We ran DFT (PBEsol) on orthorhombic W2MoSi (Ama2, orthorhombic) (remark: doubtful) and found that its density of electronic states g(E) within roughly 0.2 eV on either side of the Fermi level is 0.445 states/eV per atom. When TiNbAl (P63/mmc) (+1.2% shear strain between [11-20] and [1-100]) is calculated with r2SCAN+SOC, the density of electronic states g(E) within roughly 0.2 eV on either side of the Fermi level is 0.423 states/eV per atom, the energy relative to the unstrained structure is 0.642 meV per atom and the σ_shear is 1.030 GPa. When orthorhombic Zr3MoRu2Si3 (Amm2, orthorhombic) is calculated with optPBE-vdW, the density of electronic states g(E) within roughly 0.2 eV on either side of the Fermi level is 0.371 states/eV per atom. We ran DFT (PBEsol) on tetragonal TaAl3 (P4/mmm, tetragonal) and found that its density of electronic states g(E) within roughly 0.2 eV on either side of the Fermi level is 0.397 states/eV per atom, its mean Fermi speed is 6.100 10⁵ m/s, its Hill shear modulus is 44.37 GPa, its polycrystalline Young's modulus (Hill) is 117.9 GPa, its single-crystal elastic constant C11 is 262.2 GPa and its single-crystal elastic constant C12 is 59.72 GPa. When tetragonal ScZrRuAu (P4mm, tetragonal) is calculated with DFT (PBEsol), the density of electronic states g(E) within roughly 0.2 eV on either side of the Fermi level is 0.796 states/eV per atom, the Hill shear modulus is 46.75 GPa, the polycrystalline Young's modulus (Hill) is 126.7 GPa, the single-crystal elastic constant C11 is 222.5 GPa, the single-crystal elastic constant C12 is 95.22 GPa and the single-crystal elastic constant C13 is 124.1 GPa. We ran AM05 on tetragonal SbSO (I4/mmm, tetragonal) (+2% axial strain in the [110] direction) and found that its density of electronic states g(E) within roughly 0.2 eV on either side of the Fermi level is 0.122 states/eV per atom, its energy relative to the unstrained structure is 4.096 meV per atom and its uniaxial tensile stress (negative in compression) is 3.487 GPa. We ran DFT-LDA on tetragonal Ni2CuIn (I-4m2, tetragonal) and found that its density of electronic states g(E) within roughly 0.2 eV on either side of the Fermi level is 0.536 states/eV per atom and its mean Fermi speed is 5.233 10⁵ m/s. We ran GW (G0W0@PBEsol) on FeIn (Pm-3m) and found that its density of electronic states g(E) within roughly 0.2 eV on either side of the Fermi level is 1.282 states/eV per atom and its DOS spin polarization near EF is -75.68 %. When rhombohedral Nb2Ti3Mn (R-3m, rhombohedral) is calculated with HSEsol (remark: doubtful: the k-mesh, or the interpolation on it, may be too coarse), the density of electronic states g(E) within roughly 0.2 eV on either side of the Fermi level is 0.539 states/eV per atom. When monoclinic La2CoRh2Ni (C2/m, monoclinic) (+1.6% [010] uniaxial strain, lateral dimensions fixed) is calculated with r2SCAN meta-GGA, the density of electronic states g(E) within roughly 0.2 eV on either side of the Fermi level is 0.731 states/eV per atom, the energy relative to the unstrained structure is 2.448 meV per atom and the uniaxial tensile stress (negative in compression) is 2.774 GPa. We ran DFT-LDA on AgAuO2 (Pmmm) and found that its density of electronic states g(E) within roughly 0.2 eV on either side of the Fermi level is 0.357 states/eV per atom and its mean Fermi speed is 3.135 10⁵ m/s. When orthorhombic Nb2Sn (Cmmm, orthorhombic) is calculated with AM05, the density of electronic states g(E) within roughly 0.2 eV on either side of the Fermi level is 0.607 states/eV per atom. We ran v2-sregTM on Ta2WMoC2 (Pm) and found that its density of electronic states g(E) within roughly 0.2 eV on either side of the Fermi level is 0.420 states/eV per atom. We ran DFT-LDA on tetragonal ZrCuSi2 (P4/nmm, tetragonal) (lattice fixed to that of ZrCuGe2) and found that its density of electronic states g(E) within roughly 0.2 eV on either side of the Fermi level is 0.423 states/eV per atom. When Ti4WC4 (I4/m) is calculated with r2SCAN meta-GGA, the density of electronic states g(E) within roughly 0.2 eV on either side of the Fermi level is 0.412 states/eV per atom. When trigonal Sn3Pb3Si2 (P3m1, trigonal) is calculated with DFT-LDA, the density of electronic states g(E) within roughly 0.2 eV on either side of the Fermi level is 0.175 states/eV per atom.